1. CaIr3P2 [C2/m]: DFT-r2SCAN mean ε2 over 800–2500 nm (interband only, no Drude term) 22
2. triclinic SrBiVO₅ [P-1]: DFT-r2SCAN distance between the nearest vanadium and oxygen atoms 1.68 Å, distance between the nearest bismuth and oxygen atoms 2.10 Å, distance between the nearest strontium and oxygen atoms 2.51 Å
3. orthorhombic Ag₃AuZn₃ [Cmmm]: DFT-r2SCAN real part of the dielectric constant at a wavelength of 633 nm -20, imaginary dielectric function ε_2(633 nm) 12
4. tetragonal Sr₂Zn₃InGa₄ [P-4m2]: DFT-r2SCAN Zn 3d orbital occupancy per atom 9.9, DOS-weighted average of E − E_F over occupied Zn 3d states -7.49 eV, In 5s orbital occupancy per atom 1.1, DOS-weighted average of E − E_F over occupied In 5s states -6.27 eV, In 5p orbital occupancy per atom 2.4, DOS-weighted average of E − E_F over occupied In 5p states -3.57 eV
5. orthorhombic Cs₂DyCl₅ [Pnma]: r2SCAN+rVV10 (remark: 4f levels left out) band-gap shift per unit pressure -58.0 meV/GPa, theoretical volume deformation potential of the band gap a_V 1.08 eV, theoretical change in the smallest direct energy gap per unit volumetric strain 1.08 eV, hydrostatic bulk modulus 18.6 GPa
6. cubic PdAg₂Au [F-43m]: DFT-r2SCAN mean Bader atomic volume of palladium 16.5 Å³, mean Bader atomic volume of silver 15.8 Å³, mean Bader atomic volume of gold 18.9 Å³
7. tetragonal Mg₂ZnGa₉ [P4/mmm]: DFT-r2SCAN formation energy 0.0 eV atom⁻¹
8. monoclinic Rb₂AgCl₇ [C2/m]: DFT-HSE06 theoretical E_g (direct) 1.74 eV, theoretical E_g^SOC 1.58 eV